Calculated properties

compound	case	method	remark	+2/0 CTL referenced to the VBM of amorphous ZrO₂ [eV]
V_O defect in the interface region of a-ZrO₂ on a-Al₂O₃	layer: amorphous Al₂O₃, distance from interface 2: 5.2 Å, bonded atoms: 3 Al	TASK	one site in one model; a lower structure may be missing; the same calculation in HSE06 missed its lab check	3.56